DFT results

| formula | functional | result |
|---|---|---|
| Ru (11-22) grain boundary with C at interstitial site 3 | r²SCAN | segregation energy normalised per defect 0.0800 eV; grain boundary energy (GBE) 0.84 J m⁻²; excess volume V_ex 0.416 Å |
| Ru (10-11) grain boundary with O at interstitial site 1 | LDA (VASP, on a learned potential's structure, mesh ang: 32) | segregation energy normalised per defect -1.33 eV; grain boundary energy (GBE) -0.99 J m⁻² |
| a Σ7(123) grain boundary in Mo with C in hole 1 | r²SCAN | segregation energy normalised per defect -1.75 eV; grain boundary energy (GBE) 0.51 J m⁻²; excess volume V_ex 0.339 Å; resistance-area product 0.891 fΩ m² |
| a Σ5(210) grain boundary in Cu with C in hole 1, in a 2-fold cell | r2SCAN (VASP, on a learned potential's structure, cutoff ev: 450, mesh ang: 32) | segregation energy normalised per defect -0.88 eV; grain boundary energy (GBE) 0.52 J m⁻² |
| Ru (10-12) grain boundary with S at interstitial site 1 | r²SCAN | segregation energy normalised per defect -1.38 eV; grain boundary energy (GBE) -0.28 J m⁻²; excess volume V_ex 0.874 Å |
| Σ3(111) twin boundary in tungsten with sulfur replacing the host atom at the small-volume site in a 2-fold supercell | r2SCAN (VASP, on a learned potential's structure, cutoff ev: 450, mesh ang: 32, semicore: True) | segregation energy normalised per defect -2.36 eV |
| Σ7(123) molybdenum grain boundary containing an interstitial sulfur impurity at site 1 | LDA (VASP, on a learned potential's structure, mesh ang: 32) | segregation energy normalised per defect -2.53 eV; grain boundary energy (GBE) -0.14 J m⁻² |
| (20-21) GB in Ru with S occupying interstitial site 1 and N substituting for Ru at the expanded site | r²SCAN | segregation energy normalised per defect -1.03 eV; grain boundary energy (GBE) -0.36 J m⁻²; excess volume V_ex 1.02 Å |
| (31-40) boundary between ruthenium grains with S inserted in cavity 1 and O in cavity 3 | r²SCAN | segregation energy normalised per defect -1.94 eV; grain boundary energy (GBE) 0.453 J m⁻²; excess volume V_ex 0.728 Å; resistance-area product 1.072 fΩ m² |
| Σ3(111) GB in Cu with S segregated to the large-volume substitutional site in a 4-fold supercell | LDA (VASP, on a learned potential's structure, mesh ang: 32) | segregation energy normalised per defect 0.0600 eV; grain boundary energy (GBE) 0.0700 J m⁻² |
| Σ11(113) Ir GB with O inserted interstitially at position 1 | HSE06 (our DFT code, on a learned potential's structure, mesh ang: 24) | segregation energy normalised per defect -2.31 eV; grain boundary energy (GBE) -2.35 J m⁻² |
| a Σ3(112) grain boundary in W with C in hole 1, in a 2-fold cell | HSE06 (our DFT code, on a learned potential's structure, coarse mesh) | segregation energy normalised per defect -1.94 eV |
| Σ3(112) Cu grain boundary co-doped with S at interstitial position 1 and with O at both interstitial position 2 and the small-volume Cu site | PET-MAD (a learned potential, grain ang: 15, relaxed ang: 10) | segregation energy normalised per defect -0.56 eV; excess volume V_ex 2.08 Å |
| Σ11(113) grain boundary in iridium with sulfur replacing the host atom at the most spacious site | r²SCAN | segregation energy normalised per defect -1.29 eV; grain boundary energy (GBE) -1.08 J m⁻²; excess volume V_ex 1.30 Å |
| Rh Σ13(134) GB + F_i (site 2) | r2SCAN (VASP, on a learned potential's structure, coarse mesh, grain ang: 13, relaxed ang: 9) | segregation energy normalised per defect -2.33 eV |
| Σ11(113) Mo GB with O inserted interstitially at position 2 | r²SCAN | segregation energy normalised per defect -1.95 eV; grain boundary energy (GBE) 1.09 J m⁻²; excess volume V_ex 0.413 Å |
| Cu Σ7(123) GB with interstitial S at site 3 and substitutional C at the compressed site (2× supercell) | r2SCAN (our DFT code, on a learned potential's structure, mesh ang: 32) | segregation energy normalised per defect -0.64 eV; grain boundary energy (GBE) 0.52 J m⁻² |
| Σ = 9 (114) CSL boundary in tungsten whose interstitial voids 1 and 3 are occupied by P and C respectively | r2SCAN (VASP, on a learned potential's structure, cutoff ev: 450, mesh ang: 32, semicore: True) | segregation energy normalised per defect -2.20 eV; grain boundary energy (GBE) -0.66 J m⁻² |
| Ru (11-23) GB with S_i (site 1) + S_i (site 2) + Ru vacancy (loose site) + C_Ru (tight site) | r²SCAN | segregation energy normalised per defect -1.65 eV; grain boundary energy (GBE) -0.33 J m⁻²; excess volume V_ex 1.78 Å; resistance-area product 1.076 fΩ m² |
| Σ13(510) grain boundary in Cu (second structure) with vacancies at both the loose site and the tight site | r2SCAN (VASP, on a learned potential's structure, cutoff ev: 450, mesh ang: 32) | segregation energy normalised per defect -1.07 eV; grain boundary energy (GBE) 1.168 J m⁻² |
| Σ5(210) grain boundary in Cu (second structure) with C at interstitial site 2 and O substituted at the loose site | PET-MAD (a learned potential) | segregation energy normalised per defect -0.7 eV; grain boundary energy (GBE) 0.27 J m⁻²; excess volume V_ex 0.857 Å |
| a Σ3(111) grain boundary in Mo with its tight atom taken out, in a 2-fold cell | r²SCAN | segregation energy normalised per defect -1.76 eV; grain boundary energy (GBE) 2.65 J m⁻²; excess volume V_ex 0.300 Å; resistance-area product 0.828 fΩ m² |
| Σ27(115) grain boundary in Cu with O in hole 1 and C in hole 3 and S for its roomy atom | PET-MAD (a learned potential) | segregation energy normalised per defect -0.36 eV; excess volume V_ex 1.90 Å |
| Σ11(113) GB in Co with substitutional P at the compressed site | r2SCAN (VASP, grain ang: 14, mesh ang: 45, relaxed ang: 9) | segregation energy normalised per defect -0.2 eV |
| a (10-13) grain boundary in Ru with C in hole 1 and O for its tight atom | r²SCAN | segregation energy normalised per defect -0.95 eV; grain boundary energy (GBE) -0.57 J m⁻²; excess volume V_ex 0.916 Å; resistance-area product 0.634 fΩ m² |
| Σ11(113) Rh GB with B inserted interstitially at position 1 | r²SCAN | segregation energy normalised per defect -0.71 eV; grain boundary energy (GBE) -0.44 J m⁻²; excess volume V_ex 0.485 Å; resistance-area product 0.352 fΩ m² |
| Σ3(111) twin boundary in tungsten with phosphorus replacing the host atom at the small-volume site in a 2-fold supercell | r2SCAN (VASP, on a learned potential's structure, cutoff ev: 450, mesh ang: 32, semicore: True) | segregation energy normalised per defect -2.21 eV |
| Σ27(115) grain boundary in Cu with substitutional O at the loose site (3-fold supercell) | r2SCAN (our DFT code, on a learned potential's structure, coarse mesh) | segregation energy normalised per defect -0.17 eV |
| Ru (21-30) grain boundary with N at interstitial site 1 | r2SCAN (VASP, on a learned potential's structure, cutoff ev: 450, mesh ang: 32, semicore: True) | segregation energy normalised per defect -1.87 eV |
| Ru (11-23) GB (model 2) with two vacancies (one at the open lattice site, one at the tight lattice site) | HSE06 (our DFT code, on a learned potential's structure, coarse mesh) | segregation energy normalised per defect -1.73 eV; grain boundary energy (GBE) 3.886 J m⁻² |
| Σ3(112) grain boundary in Rh with Cl at interstitial sites 1 and 3 | r²SCAN | segregation energy normalised per defect -1.94 eV; grain boundary energy (GBE) -2.57 J m⁻²; excess volume V_ex 2.19 Å |
| Σ7(123) iridium grain boundary with co-segregated interstitial phosphorus (site 2) and interstitial nitrogen (site 3) | r²SCAN | segregation energy normalised per defect -1.83 eV; excess volume V_ex 1.16 Å |